The reaction C2H5* → C2H5(g) (desorption of a radical) at a surface In atom on otherwise clean InAs(110) surface (a neighbouring As bears nothing, 1.57 nm² cell) was studied in HSE06-D3(BJ)//r²SCAN+rVV10 (remark: not checked against measurements), where its energy change on desorption equals 0.94 eV.